{"compound": "Zr2Si", "space_group": "I4/mcm", "system": "substitutional Pd impurity at the Si site, substituted fraction x = 1/8", "method": "LDA", "density of states within about 0.4 eV of the Fermi level [states/eV per atom]": 0.766}
{"compound": "ScZr4", "space_group": "C2/m", "system": "neutral H interstitial defect, 30-atom supercell", "method": "LDA", "density of states within about 0.4 eV of the Fermi level [states/eV per atom]": 1.443}
{"compound": "Pt8PdCu2", "space_group": "P-1", "method": "PBEsol", "density of states within about 0.4 eV of the Fermi level [states/eV per atom]": 1.178}
{"compound": "HfTi5V2N4", "space_group": "Pm", "system": "substitutional Mo impurity at the vanadium site (site 1 of 2), Mo doping level: 25%", "method": "r²SCAN+D3(BJ)-ATM+SOC", "density of states within about 0.4 eV of the Fermi level [states/eV per atom]": 0.518}
{"compound": "ZrRuAl", "space_group": "P31m", "system": "neutral Zr vacancy, 27-atom supercell", "method": "SCAN", "density of states within about 0.4 eV of the Fermi level [states/eV per atom]": 0.617}
{"compound": "YZn6Ga2", "space_group": "P4/mmm", "system": "substitutional Ti impurity at the Y site, substituted fraction x = 1/4", "method": "PBEsol", "density of states within about 0.4 eV of the Fermi level [states/eV per atom]": 0.298}
{"compound": "PdIn", "space_group": "Pm-3m", "system": "Al substituting for In, 1 in 16", "method": "LDA", "density of states within about 0.4 eV of the Fermi level [states/eV per atom]": 0.355}
{"compound": "V2Pd9Bi", "space_group": "P4/mmm", "method": "PBEsol", "density of states within about 0.4 eV of the Fermi level [states/eV per atom]": 0.910, "spin polarisation near the Fermi level [%]": 53.92, "largest spin moment on one atom [μB]": 1.232}
{"compound": "Mg6ZnGa", "space_group": "Fmmm", "method": "r²SCAN+SOC", "density of states within about 0.4 eV of the Fermi level [states/eV per atom]": 0.360}
{"compound": "Rh3CuAl4", "space_group": "Pmmm", "method": "HISS", "density of states within about 0.4 eV of the Fermi level [states/eV per atom]": 0.282}
{"compound": "Co2Pt2Ni3", "space_group": "C2/m", "method": "PBEsol", "density of states within about 0.4 eV of the Fermi level [states/eV per atom]": 1.287, "spin polarisation near the Fermi level [%]": -64.09, "largest spin moment on one atom [μB]": 1.825}
{"compound": "LaAu3In4", "space_group": "P4/mmm", "system": "Cd substituting for Au (5-fold site), 1 in 12", "method": "HSE06", "density of states within about 0.4 eV of the Fermi level [states/eV per atom]": 0.356}